Calculated properties

Crystal & Space group & System & Functional & Result \\
\hline
YSc₄InN₆ & Cm & - & AM05 & calculated band gap Eg 0.34 eV \\
ScInAlN₃ & P3m1 & -3% uniaxial deformation along [11̄00] & DFT (LDA) & avg. transverse strain εT 0.762 % \\
BeCdZn6S8 & P-42m & - & DFT-PBE & Debye temperature from elastic constants 348.3 K \\
zinc-blende GaSb & - & - & DFT-PBE & mean atomic volume 30.0 Å³/atom \\